Computed values

According to r²SCAN+rVV10, NaSbSe2 (Fd-3m, cubic) has a formation energy per atom of -0.72 eV atom⁻¹.

According to DFT-PBEsol, MgSc3N4 (Pm-3m, cubic) has a formation energy per atom of -1.58 eV atom⁻¹.

According to DFT (LDA), Sc2WOs3 (P63/mmc, hexagonal) has a formation energy per atom of -0.34 eV atom⁻¹.

According to DFT-r2SCAN, Ba2BiAlSe5 (Pnma, orthorhombic) has a formation energy per atom of -1.55 eV atom⁻¹.

At the DFT-r2SCAN level, α-palladium dichloride shows a formation energy per atom of -0.64 eV atom⁻¹. Experimentally, PdCl2 (Pnnm) has a formation enthalpy of -189.9 kJ/mol (298 K).

According to r²SCAN+D4, AsP (Pnma, orthorhombic) has a formation energy per atom of 0.04 eV atom⁻¹.

According to r²SCAN+U, Ni7O10 (P2/m, monoclinic) has a formation energy per atom of -0.98 eV atom⁻¹.

According to r²SCAN+rVV10, MgCd2As2 (I41/acd) has a formation energy per atom of -0.36 eV atom⁻¹.

According to DFT-r2SCAN, KNa5(PO4)2 (P21, monoclinic) has a formation energy per atom of -2.36 eV atom⁻¹.

At the DFT-r2SCAN level, CaZn9Al2 (I41/amd, tetragonal) shows a formation energy per atom of -0.16 eV atom⁻¹.

According to DFT-r2SCAN, V3PtN (Pm-3m, cubic) has a formation energy per atom of -0.93 eV atom⁻¹.

At the DFT-r2SCAN level, Ge3Ir2Te3 (R-3, rhombohedral) shows a formation energy per atom of -0.40 eV atom⁻¹.

According to DFT-r2SCAN, Hf2Nb2C3 (C2/m) has a formation energy per atom of -0.85 eV atom⁻¹.

According to DFT-r2SCAN, Sr3Mg2CdZn3Sb6 (P2/m, monoclinic) has a formation energy per atom of -0.72 eV atom⁻¹.

According to DFT-r2SCAN, LiGaAs (P-3m1) has a formation energy per atom of -0.55 eV atom⁻¹.

At the DFT-r2SCAN level, TaVMn2 (Fm-3m, cubic) shows a formation energy per atom of -0.09 eV atom⁻¹.

According to DFT-HSE06, wurtzite beryllium sulphide has a formation energy per atom of -1.19 eV atom⁻¹. In the lab, BeS (F-43m) shows a formation enthalpy of -55.8 kcal/mol, or -1.21 eV/atom (298 K).

At the DFT-HSE06 level, dolomite-type MgSn(BO3)2 shows a formation energy per atom of -2.38 eV atom⁻¹.

According to DFT-r2SCAN, B2 LiAg has a formation energy per atom of -0.16 eV atom⁻¹.

At the rev-vdW-DF2 level, SrCaSbBr (R3m, rhombohedral) shows a formation energy per atom of -1.47 eV atom⁻¹.

According to DFT-r2SCAN, Cu2Be13Te14 (Pm, monoclinic) has a formation energy per atom of -0.40 eV atom⁻¹.

According to r²SCANh, ZnMoN2 (P63/mmc, hexagonal) has a formation energy per atom of -0.41 eV atom⁻¹.

At the r²SCANh level, La2Ti3O9 (P21/m, monoclinic) shows a formation energy per atom of -3.60 eV atom⁻¹.

According to HSE06+D3, BS (C2/m) has a formation energy per atom of -0.51 eV atom⁻¹.